Y3Al (Pm-3m), (311) surface, 8.5 Å film | DFT-r2SCAN | avg. NN distance rNN 3.128 angstrom | film thickness measured between the outermost atomic centers 7.294 angstrom | minimum nearest-neighbour distance 2.986 angstrom
Mg2ZnO3 (Cmc2_1, no. 36), (110) surface plane, t_film = 9.8 Å | DFT-HSE06 | avg. NN distance rNN 1.929 angstrom | film thickness measured between the outermost atomic centers 8.108 angstrom | minimum nearest-neighbour distance 1.874 angstrom
Zr3Ti2Zn, film with its surfaces parallel to the (110) planes, about 9 Å thick, with manganese in place of the outermost titanium | DFT-PBEsol | avg. NN distance rNN 2.594 angstrom | separation of the outermost nuclei along the surface normal 6.766 angstrom | minimum distance d_min from a substitution site to any atom in the rest of the slab 2.444 angstrom
Ta2CN (P3m1), (11-20) surface, 6.5 Å film | DFT-r2SCAN | avg. NN distance rNN 2.001 angstrom | film thickness measured between the outermost atomic centers 5.118 angstrom | minimum nearest-neighbour distance 1.966 angstrom
V2Ru (P-3m1, no. 164), (11-20) surface plane, t_film = 8.4 Å | DFT-r2SCAN | avg. NN distance rNN 2.501 angstrom | film thickness measured between the outermost atomic centers 6.266 angstrom | minimum nearest-neighbour distance 2.461 angstrom
Y2PdGe (P2_1/m, no. 11), (001) surface plane, t_film = 14.5 Å | DFT-r2SCAN | avg. NN distance rNN 2.841 angstrom | film thickness measured between the outermost atomic centers 13.07 angstrom | minimum nearest-neighbour distance 2.746 angstrom
ZrNi2Si2 (I4/mmm, no. 139), (100) surface plane, t_film = 5.6 Å | DFT-r2SCAN | avg. NN distance rNN 2.330 angstrom | film thickness measured between the outermost atomic centers 4.166 angstrom | minimum nearest-neighbour distance 2.186 angstrom
Ag2PdO2 (Immm), (010) surface, 9.0 Å film | DFT-r2SCAN | avg. NN distance rNN 2.140 angstrom | film thickness measured between the outermost atomic centers 6.854 angstrom | minimum nearest-neighbour distance 2.037 angstrom
RbLiCd3O4 (Cm, no. 8), (010) surface plane, t_film = 5.5 Å | DFT-PBEsol | avg. NN distance rNN 2.108 angstrom | film thickness measured between the outermost atomic centers 3.809 angstrom | minimum nearest-neighbour distance 1.913 angstrom
AlNbO4 (C2/c, no. 15), (010) surface plane, t_film = 10.1 Å | DFT-HSE06 | avg. NN distance rNN 1.824 angstrom | film thickness measured between the outermost atomic centers 9.406 angstrom | minimum nearest-neighbour distance 1.734 angstrom
WMo, film with its surfaces parallel to the (100) planes, about 8 Å thick, with ruthenium in place of the outermost molybdenum | DFT-PBEsol | avg. NN distance rNN 2.610 angstrom | separation of the outermost nuclei along the surface normal 5.942 angstrom | minimum distance d_min from a substitution site to any atom in the rest of the slab 2.575 angstrom
Co3Ge2 (R-3m, no. 166), (10-11) surface plane, t_film = 8.3 Å | DFT-PBEsol | avg. NN distance rNN 2.368 angstrom | film thickness measured between the outermost atomic centers 7.308 angstrom | minimum nearest-neighbour distance 2.343 angstrom
ScZrRuCo (F-43m, no. 216), (110) surface plane, t_film = 11.2 Å | DFT-r2SCAN | avg. NN distance rNN 2.673 angstrom | film thickness measured between the outermost atomic centers 9.234 angstrom | minimum nearest-neighbour distance 2.548 angstrom
AgCu9 (Pmmm, no. 47), (110) surface plane, t_film = 8.3 Å | DFT-r2SCAN | avg. NN distance rNN 2.508 angstrom | film thickness measured between the outermost atomic centers 6.742 angstrom | minimum nearest-neighbour distance 2.484 angstrom
Ba2Ag6As5 (I4/mmm, no. 139), (101) surface plane, t_film = 13.4 Å | DFT-PBEsol | avg. NN distance rNN 2.706 angstrom | film thickness measured between the outermost atomic centers 13.03 angstrom | minimum nearest-neighbour distance 2.472 angstrom
Li2MgZnN2 (R3m, no. 160), (11-20) surface plane, t_film = 5.2 Å | DFT-HSE06 | avg. NN distance rNN 2.027 angstrom | film thickness measured between the outermost atomic centers 4.598 angstrom | minimum nearest-neighbour distance 1.980 angstrom